DFT results

## SmPtSi in I41md
DFT (r2SCAN) results
ΔE<sub>f</sub>: -1.2 eV atom⁻¹

## CdMg<sub>3</sub>S<sub>3</sub>Te<sub>3</sub>Zn<sub>2</sub> in Pm, No. 6
MACE-MPA-0 (machine-learned potential) results
ΔE<sub>f</sub>: -0.8 eV atom⁻¹

## VIr3 in Pm-3m
r2SCAN+SOC results
remark: doubtful: it includes the strain energy of another functional's geometry
ΔE<sub>f</sub>: -0.5 eV atom⁻¹

## Ag13In2 in P-1
PET-OMAD-S (machine-learned potential) results
ΔE<sub>f</sub>: 0.0 eV atom⁻¹